Calculated properties

At the r2SCAN+D3(BJ) level, C12H8AgN5O3 (C2) (remark: doubtful) shows an electron effective mass m* of 2.52 m0.
According to DFT-PBEsol, the Pt-Pd-Co compound PtPd$_{3}$Co$_{4}$ (I4/mmm) has a net spin moment of 1.10 μB per atom.
According to DFT-r2SCAN, the Mo-Cu-Co compound MoCu$_{3}$Co$_{2}$ (P$\bar{6}$m2) (fixed MoRu$_{3}$Co$_{2}$ cell) has a net spin moment of 0.63 μB per atom.
According to rigid-ion Morse (force field), rutile GeO$_{2}$ has a total energy with respect to the C2/m structure of -115.2 meV/atom.
At the PET-OMAD-S (machine-learned potential) level, SnGe4S2Te3 (I4mm) shows a lowest optical phonon frequency at Γ (imaginary shown as negative) of -129.4 cm^-1.
According to DFT-PBEsol, the Co-Cu-Ti compound CoCu$_{4}$Ti$_{7}$ (Cmm2) (fixed CoCu$_{4}$Al$_{7}$ cell) has a calculated electronic band gap of 0.00 eV.
According to GLLB-SC, titanium tin oxide (TiSnO$_{4}$) (I$\bar{4}$m2) has a calculated electronic band gap of 4.62 eV.
According to DFT-PBEsol, hexagonal Ni$_{3}$N (under uniaxial strain of +0.5% in the [1$\bar{1}$00] direction) has a cell volume per atom of 9.5 A^3/atom.
According to PET-OMAD-S (machine-learned potential), Ag1 Cd2 Cu3 Si2 Te8 (C2) has a ΔH$_{f}$ of -0.11 eV/atom.
According to DFT-PBEsol, monteponite (CdO) (under uniaxial strain of -3% in the [001] direction) has a DOS within ~0.2 eV of E$_{F}$ of 0.156 states/eV per atom, a ⟨v$_{F}$⟩ of 2.390 10⁵ m/s, an E$_{strained}$ − E$_{unstrained}$ of 5.492 meV/atom and an axial stress under uniaxial loading (tensile positive) of -4.707 GPa.
At the DFT-HSE06 level, Hf1 Se1 Ta1 Te3 (Pm) (-2% equibiaxial strain in (001)) shows a calculated electronic band gap of 0.00 eV.
As measured, Lu2Fe17 (phase not stated) has a saturation moment per atom of 1.83 μB (4.2 K). At the DFT-r2SCAN level, Lu2Fe17 (R-3m) shows a net spin moment of 2.17 μB per atom.
According to evGW@r2SCAN, SiC2N4 (Pn-3m) (+3.6% biaxial strain in the (111) plane, other dimensions held) has a median optical excitation energy of 10.51 eV.
According to DFT-HSE06, Mg2SnSiN4 (I-42m) (+0.5% uniaxial strain along [001]) has a cell length a of 4.491 Å, a lattice parameter c of 9.527 Å, a mass density of 4.345 g/cm^3, a ⟨d$_{NN}$⟩ of 1.878 Å, a smallest first-neighbour distance of nitrogen of 1.764 Å and a longest N bond length in the first coordination shell of 1.764 Å.
According to PET-OMat-S (machine-learned potential), ordered SnS$_{0.2}$Se$_{0.8}$ (I4/m) (remark: without LO-TO splitting) has a highest-frequency Γ mode without LO–TO splitting of 149 cm^-1.
At the DFT-PBEsol level, vanadium germanide (VGe$_{2}$) (P6$_{2}$22) (-1% equibiaxial strain in (0001)) shows an E$_{strained}$ − E$_{unstrained}$ of 3.167 meV/atom and a direction-averaged in-plane stress σ$_{ip}$ (positive for tension) of -3.484 GPa.